DFT results

When a sheet of GeS2 [P42/nmc] (1 layer) is calculated with DFT (LDA) (remark: doubtful: it includes the strain energy of another functional's geometry), the ΔHf is -0.32 eV/atom.

We ran DFT (PBEsol) on niobium(III) nitride [I4_1md] and found that its ΔHf is -1.34 eV/atom. Measurements on NbN (phase not stated) find a formation enthalpy of -1.28 eV/atom (298 K).